alpha-gallia, (0001) slab, 6.7 Å thick / rSCAN (remark: doubtful: it includes the strain energy of another functional's geometry) / surface energy: 1.42 J/m2
C<sub>2</sub>TaV (space group R-3m), (11-20) slab, 4.6 Å thick / PET-MAD-S 1.6 (machine-learned potential) / surface energy: 3.77 J/m2
ordered Al<sub>0.5</sub>In<sub>0.5</sub>N (space group R-3m), (11-20) slab, 4.6 Å thick / DFT-LDA / surface energy: 2.37 J/m2
C<sub>2</sub>NTi<sub>2</sub>V (space group I4mm), (110) slab, 4.2 Å thick / PET-MAD-S 1.6 (machine-learned potential) / surface energy: 1.70 J/m2
ordered Ga<sub>0.5</sub>In<sub>0.5</sub>As<sub>0.5</sub>Sb<sub>0.5</sub> (space group R3m), (11-20) slab, 4.4 Å thick / DFT (PBEsol) / surface energy: 0.38 J/m2
CoFe (space group P-6m2), (11-20) slab, 3.6 Å thick / DFT (PBE) (remark: doubtful: it includes the strain energy of another functional's geometry) / surface energy: 2.95 J/m2
tetragonal tungsten disilicide (space group I4/mmm), (110) slab, 6.8 Å thick / DFT-LDA (remark: doubtful: it includes the strain energy of another functional's geometry) / surface energy: 2.71 J/m2
rhombohedral bismuth, (11-20) slab, 6.9 Å thick / optB88-vdW (remark: doubtful: it includes the strain energy of another functional's geometry) / surface energy: 0.55 J/m2; vs measured: Bi (phase not stated): mean surface energy = 0.5 J/m² (513 K)
orthorhombic nickel germanide (space group Pnma), (100) slab, 5.3 Å thick / DFT-LDA (remark: doubtful: it includes the strain energy of another functional's geometry) / surface energy: 2.00 J/m2
Mo<sub>2</sub>Si<sub>6</sub>Ti (space group C222), (001) slab, 19.5 Å thick / DFT (r2SCAN) / surface energy: 2.17 J/m2
ordered Sn<sub>0.5</sub>Si<sub>0.5</sub>O<sub>2</sub> (space group P-42<sub>1</sub>m), (100) slab, 4.5 Å thick / DFT (PBE) / surface energy: 0.25 J/m2
Co<sub>5</sub>Fe<sub>2</sub> (space group C2/m), (100) slab, 3.9 Å thick / MACE-MPA-0 (machine-learned potential) / surface energy: 2.60 J/m2
Mn3Ir (space group P63/mmc), (10-10) surface, 4.4 Å film / DFT-LDA (remark: doubtful: it includes the strain energy of another functional's geometry) / surface energy: 3.39 J/m2
VFe (space group Pm-3m), (110) surface, 6.1 Å film / DFT (PBE) / surface energy: 2.46 J/m2
CoFe<sub>4</sub> (space group I4/mmm), (001) slab, 7.1 Å thick / MEAM (force field) / surface energy: 2.52 J/m2
AsIn<sub>3</sub>PSb (space group Imm2), (100) slab, 8.9 Å thick / SCAN (remark: doubtful: it includes the strain energy of another functional's geometry) / surface energy: 0.51 J/m2
ordered Sc<sub>0.5</sub>Ga<sub>0.5</sub>N (space group P3m1), (11-20) slab, 6.7 Å thick / PET-OMAD-S (machine-learned potential) / surface energy: 1.42 J/m2
L12 AlFe<sub>3</sub>, (111) slab, 6.2 Å thick / DFT-LDA (remark: doubtful: it includes the strain energy of another functional's geometry) / surface energy: 2.52 J/m2
CoGe<sub>2</sub>Mn (space group C2/m), (100) slab, 5.5 Å thick / vdW-DF-cx (remark: doubtful: it includes the strain energy of another functional's geometry) / surface energy: 1.99 J/m2
Ta2NbN3 (space group Amm2), (010) surface, 7.3 Å film / DFT (PBE) (remark: doubtful: it includes the strain energy of another functional's geometry) / surface energy: 3.07 J/m2
Fe3Ge (space group Pm-3m), (111) surface, 8.4 Å film / MACE-MPA-0 (machine-learned potential) / surface energy: 1.62 J/m2
Al<sub>3</sub>Co (space group R-3m), (11-20) slab, 8.4 Å thick / DFT (PBEsol) / surface energy: 1.60 J/m2
ordered Ba<sub>0.8</sub>Sr<sub>0.2</sub> (space group I4/m), (100) slab, 16.2 Å thick / DFT (r2SCAN) (remark: doubtful: it includes the strain energy of another functional's geometry) / surface energy: 0.35 J/m2
Ga3P2As (space group Imm2), (010) surface, 5.8 Å film / PET-MAD-S 1.6+D3(BJ) (machine-learned potential) / surface energy: 1.06 J/m2